DFT results

We ran SevenNet-l3i5 (machine-learned potential) on a Se substitutional on N (next to 3 Hf and 3 Zr) in rhombohedral Hf3Zr4TiN8 in #166 (on 1 of 16 sublattice sites) and found that its substitution energy E_sub is 4.24 eV.
When neutral interstitial In in monoclinic CuIn2Bi2 in #15 (30-atom supercell, elemental reference states) is calculated with PET-OMAD-S (machine-learned potential), the E_form is 0.99 eV.
When Ba2Sr2PbGeS8 in Pm is calculated with M11, the absorption edge at α = 10 μm⁻¹ is 6.835 eV, the 589 nm reflectivity is 9.437 %, the refractive index n (λ = 589 nm) is 1.887, the extinction coefficient k at 589 nm is 0.000, the refractive index n (λ = 193 nm) is 2.224 and the extinction coefficient k at 193 nm is 0.000.
When Y substituting for Sc in ScPdSi in P31m (1 in 9) is calculated with HSE06, the density of states within about 0.4 eV of the Fermi energy is 0.396 states/eV per atom.
When a neutral Sn-on-Au antisite (site 3 of 3) in tetragonal Pd7Au6Sn3 in #123 (32-atom host supercell) is calculated with r2SCAN, the density of states within about 0.4 eV of the Fermi energy is 0.331 states/eV per atom.
We ran PBEsol on a neutral vacant Zn site in tetragonal Cd3Zn2S3Te2 in #119 (30-atom supercell, elemental reference states) and found that its E_form is 2.46 eV.
We ran HISS on the (1 0 1) facet of tetragonal ZrW4Mo5 in #123 (12.4 Å thick) (remark: doubtful: it includes the strain energy of another functional's geometry) and found that its surface formation energy is 3.77 J/m².
We ran PET-OMat-S (machine-learned potential) on rhombohedral InGaAl2S6 in #146 and found that its Hill shear modulus is 36.50 GPa, its Hill-averaged Young's modulus is 95.69 GPa, its highest phonon frequency at q = 0 for the cell used in the calculation is 359.4 cm^-1, its energy of mixing ΔE_mix (reference states: InAlS3 and GaAlS3, both in space group R3c) is 3.983 meV per atom, its ν_VRH is 0.311 and its longitudinal acoustic velocity (polycrystalline average) is 5.947 km s⁻¹.